With ωB97M-V//ωB97X-D3(BJ), we obtain for gaseous Ti(NEtMe)2 (name: bis(ethylmethylamido)titanium) (remark: not checked against measurements; spin-contaminated) a vertical electron affinity of 0.24 eV, an adiabatic electron affinity of 0.37 eV and an anion vertical detachment energy of 0.38 eV.
Calculations on gaseous nOctSH (name: 1-octanethiol) with ωB97M-V without VV10//ωB97X-D3(BJ) (remark: not checked against measurements) yield a mean static electronic polarizability of 18.6 Å³.
Calculations on the aqueous cleavage of the Ge-N bond of Ge(OH)3-NHGeH3 (a cluster model of germanium oxynitride) by F⁻ (3 further explicit waters, etchant at 1 mol/L, associative path) with r2SCAN-D4/SMD//B3LYP-D4 (remark: this method missed its lab check) yield a Gibbs energy barrier at 25 °C (largest rise from the reactants or any minimum reached first) of 32.3 kJ/mol and a log10 of the Eyring rate per bond in s⁻¹ (25 °C, 1 mol/L of etchant) of 7.1.
Calculations on the reaction CH3CH* + O* → CH3C* + OH* on W(110) with harmonic transition-state theory on optB88-vdW//rev-vdW-DF2 (remark: the same calculation in rev-vdW-DF2 missed its lab check on barriers) yield a log10 of the forward rate constant in s⁻¹ (200 °C, per site at unit coverages) of 1.2, a log10 of the forward rate constant in s⁻¹ (300 °C, per site at unit coverages) of 3.3, a log10 of the forward rate constant in s⁻¹ (400 °C, per site at unit coverages) of 4.8 and a log10 of the backward rate constant in s⁻¹ (300 °C, per site at unit coverages) of 5.1.
With DFT-r2SCAN, we obtain for F at the Σ5 [001] symmetric tilt grain boundary with (310) boundary plane in fcc Cu (substituting for Cu, 1.24 solute atoms per nm²) a shortest F-Cu distance of 2.04 Å, a Bader charge of the F solute of -0.77 e and an expansion normal to the boundary, relative to the clean one of 0.00 Å.
Calculations on a Cd atom occupying a C lattice site in beta-carborundum (charge +1, 3 unpaired electrons, no free-carrier scattering, 1e20 defects/cm³) with HSE06 (partly with r2SCAN force constants) + T-matrix and Boltzmann transport (remark: the same calculation in r2SCAN missed its lab check on dopants that give free carriers; the defect's scattering is probably a little low; leaves out scattering by the defect's spin or reorientation; may not be converged in the phonon mesh; from a small supercell, whose images affect the defect strongly) yield a lattice thermal conductivity at 200 K of 224 W/(m K), a lattice thermal conductivity at 400 K of 157 W/(m K) and a lattice thermal conductivity at 600 K of 120 W/(m K).
Calculations on SiH₂Cl₂ + AlCl₃ → SiHCl₃ + AlHCl₂ (gas-phase ligand exchange) with transition-state theory with Eckart tunneling on r2SCAN-D4//ωB97X-D3(BJ) (remark: not checked against measurements) yield a log10 of the rate constant in cm³ molecule⁻¹ s⁻¹ (100 °C, high-pressure limit) of -23.4, a log10 of the rate constant in cm³ molecule⁻¹ s⁻¹ (200 °C, high-pressure limit) of -21.7, a log10 of the rate constant in cm³ molecule⁻¹ s⁻¹ (300 °C, high-pressure limit) of -20.5 and a log10 of the rate constant in cm³ molecule⁻¹ s⁻¹ (400 °C, high-pressure limit) of -19.6.
With HSE06 on r2SCAN geometries, we obtain for an O atom (bonded to 2 In and 2 Zn at 1.97 to 2.22 Å) in amorphous InGaZnO₄ cooled from the melt at 3 K/ps (defect-free, quenched sample 1) (remark: such values missed their lab check; a learned potential made the glass) a quadrupole coupling C_Q of ¹⁷O of 4.07 MHz.
With r2SCAN+rVV10, we obtain for ZnO in the wurtzite structure ((0001) film at 0% biaxial strain) a mean Bader charge of Zn of 1.29 e and a mean Bader charge of O of -1.29 e.
With DFT-r2SCAN, we obtain for a vacancy on the O sublattice in disilicon dinitride oxide [Cmc2₁, orthorhombic] (charge -2, atom: Si with 3 N at 1.77 to 2.10 Å and 2 Si at 2.37 to 2.41 Å, 1.2 Å from the defect) (remark: the vacancy's electrons may be shared out unevenly) a Bader charge of Si (ground state) of 1.71 e and a change in the Bader charge of Si (from the perfect crystal) of -1.42 e.
With scalar-relativistic MP2, we obtain for a free pair of neutral boron and xenon atoms (lowest electronic state found, relative to the separate atoms) (remark: not checked against measurements) an interaction energy (0.5 Å apart) of 617.4 eV, an interaction energy (0.6 Å apart) of 363.5 eV, an interaction energy (0.8 Å apart) of 145.9 eV, an interaction energy (0.9 Å apart) of 98.58 eV, an interaction energy (1 Å apart) of 67.69 eV and an interaction energy (1.1 Å apart) of 46.33 eV.
Calculations on a neutral P atom on C's site in H-covered diamond(001)-2×1 (1.01 nm² cell) with RPBE//r2SCAN+rVV10 (remark: r2SCAN+rVV10 missed its lab check; a carrier lies partly on the slab's underside; its electronic state is in doubt) yield a segregation energy from the ninth atomic layer to the second atomic layer (negative if favourable) of -2.12 eV, a segregation energy from the ninth atomic layer to the third atomic layer (between the dimer rows) (negative if favourable) of -1.47 eV, a segregation energy from the ninth atomic layer to the third atomic layer (under a dimer row) (negative if favourable) of 0.20 eV, a segregation energy from the ninth atomic layer to the fourth atomic layer (between the dimer rows) (negative if favourable) of -0.82 eV, a segregation energy from the ninth atomic layer to the fourth atomic layer (under a dimer row) (negative if favourable) of 0.42 eV and a segregation energy from the ninth atomic layer to the sixth atomic layer (negative if favourable) of -0.04 eV.
With DFT (LDA), we obtain for anatase TiO2 with 1 Mg for Ti and 2 Sb for Ti in 8 formula units (lowest arrangement found, stress-free) (remark: the same calculation in r2SCAN+rVV10 missed its lab check; these methods wrongly put other TiO2 phases below rutile) an energy relative to the rutile phase of 75.5 meV per formula unit.
With rev-vdW-DF2, we obtain for a 6-atom Rh cluster on bare β-Si3N4(0001) (unreacted with the surface) (remark: the same calculation in r2SCAN+rVV10 missed its lab check; a larger cell may hold a lower, longer shape; rests on an intact structure that is metastable against reacting with the surface; the surface is metastable, as it has a lower form) an energy of the heaped or upright form less the flat-lying form of 0.91 eV.
Calculations on the second transition state in the aqueous cleavage of the Si-O bond of SiH(SiH3)2-OH (a cluster model of silicon) by F⁻ (3 further explicit waters, etchant at 1 mol/L, associative path; at this point: Si-O breaks and 2 H transfers) with B3LYP-D4/C-PCM yield a Si-O distance (bond to the leaving group) of 2.506 Å and a magnitude of the imaginary frequency of 698 cm-1.
With B2GP-PLYP-D3(BJ)//ωB97X-D3(BJ), we obtain for gaseous Mo(NMe2)3⁻ (triplet, anion of: tris(dimethylamido)molybdenum) (remark: the singlet is spin-contaminated, so the true gap is probably about twice this; spin-contaminated; an electronic state is unsure) an electronic energy of the singlet relative to the triplet of 0.13 eV.